a single Mo adatom on Cu(111) with Ni in a quarter of its top layer
functional: GGA-PBEsol
remark: the same calculation in r2SCAN+rVV10 missed its lab check on metal adatoms; the added element's arrangement is assumed
energy of adsorption from the free atom (negative for stable adsorption): -3.395 eV

isolated Cu adatom on Ru(0001) under 3% biaxial compressive strain
functional: GGA-PBEsol
remark: the same calculation in r2SCAN+rVV10 missed its lab check on metal adatoms
energy of adsorption from the free atom (negative for stable adsorption): -3.547 eV

a single Pt adatom on one layer of pseudomorphic Pt on W(110)
functional: GGA-PBEsol
remark: the same calculation in r2SCAN+rVV10 missed its lab check on metal adatoms; the added element's arrangement is assumed
energy of adsorption from the free atom (negative for stable adsorption): -5.124 eV